First-principles data

Formula; Space group; System; Method; Remark; Result; observed
SeSn3Te2; P-3m1; (10-10) surface, 11.3 Å thick; HSE06 hybrid DFT; doubtful: the step to a band edge, which was taken from another method's bands, may not hold here; theoretical minimum direct band gap 0.335 eV; -
SnO2; P3221; (0001) surface, 8.3 Å film; DFT (PBE); -; conduction band minimum below the vacuum level 5.53 eV; SnO2 (P42/mnm): electron affinity = 4.8 eV
Ga6In6SSe9Te2; P31m; -; PBE+D3; doubtful: it includes the strain energy of another functional's geometry; enthalpy of mixing ΔH_mix from the P3m1 end members In2Ga2SSe3 and In2Ga2TeSe3 -5.270 meV/atom; -
GePd3PtSi3; Cc; -; r2SCAN meta-GGA; -; atomic volume 15.2 Å³/atom; -
BiSbTe3; R3m; -; DFT-LDA; -; formation energy -0.16 eV/atom; -
HfS2Se2Zr; P-3m1; Cl incorporated on the S sublattice (Cl_S), on 1 of 8 sublattice sites; HSEsol; -; "theoretical max. energy gap near EF 0.364 eV; theoretical energy gap between occupied and unoccupied states 0.000 eV"; -
Na3Li2ReO6; C2; -; DFT (PBEsol); doubtful; directional harmonic mean hole mass ⟨1/mh*⟩⁻¹ 6.120 mₑ; -
Ga9In3S9SeTe2; P31m; neutral In interstitial (In_i), periodic cell with 24 atoms; PBE+D3(BJ); -; max. displacement of host atoms 0.442 Å; -